Computed values

Q: What does DFT-HSE06 give for the sodium indium fluoride NaInF4 (I4_1/amd)?
A: The calculated energy band gap is 5.9 eV.

Task: estimate the DD-r2SCANH result for Li7N2Cl (R-3m).
Answer: calculated energy band gap 3.4 eV

Task: estimate the r2SCANh result for ordered Mg0.75Zn0.25S (P6_3mc).
Answer: calculated energy band gap 4.2 eV

Q: What does DFT-HSE06 give for tetragonal potassium manganese fluoride (I4/mcm)?
A: The calculated energy band gap is 5.2 eV.